Within DFT-r2SCAN, the (10-10) surface of Ca2PdAuAs2 (P-6m2) (ending in PdAs over AuAs) is found to have a WF of 4.92 eV.
Within DFT-r2SCAN, the (100) surface plane of BaGeNi (Pnma) (terminated by BaGe over Ni) is found to have a WF of 2.70 eV.
Within DFT-r2SCAN, the (110) surface plane of Al10Mn (Fd-3m) (terminated by 5 Al over 2 Al) is found to have a WF of 4.26 eV.
The (110) surface plane of tetragonal dimolybdenum boride (terminated by Mo over 2 B) was studied in DFT-r2SCAN, where its WF equals 3.69 eV.
Within DFT-r2SCAN, the (001) surface plane of AuLa2Sn2 (C2/m) (terminated by Sn over Au) is found to have a WF of 3.82 eV.
Within DFT-r2SCAN, the (101) surface plane of AuMn2 (I4/mmm) (terminated by Mn over Au) is found to have a WF of 3.52 eV.
The (001) surface plane of Ca3Si4Zn4 (Immm) (terminated by Zn over Si) was studied in DFT-r2SCAN, where its WF equals 3.66 eV.
Within DFT-r2SCAN, the (11-21) surface plane of GdPdZn (P-62m) (terminated by PdZn over Gd) is found to have a WF of 3.67 eV.
Within DFT-r2SCAN, the (100) surface plane of AgCaYZn (P4mm) (terminated by half a layer of AgZn over CaY) is found to have a WF of 3.50 eV.
Within DFT-r2SCAN, the (001) surface plane of tungsten mononitride (Cm) (terminated by N over W) is found to have a WF of 3.91 eV. Experiment gives WN (phase not stated) a work function of 5 eV (capacitor top electrode material).
The (10-10) surface plane of DyNiP (P63/mmc) (terminated by half a layer of Dy over NiP) was studied in DFT-r2SCAN, where its WF equals 2.88 eV.
The (101) surface plane of CaBe2Ge2-type Ir2Si2Y (terminated by 2 Y over IrSi) was studied in DFT-r2SCAN, where its WF equals 2.64 eV.